First-principles data

Task: estimate the GGA-PBEsol result for HfTiN (Cmmm) (+2.4% uniaxial strain along [001]).
Answer: mean atomic volume 13.7 Å3/atom

Q: What does GGA-PBEsol give for Pt3Cu2Hg3 (P4mm, No. 99) (-1% biaxial strain in the (001) plane)?
A: The mean atomic volume is 16.1 Å3/atom.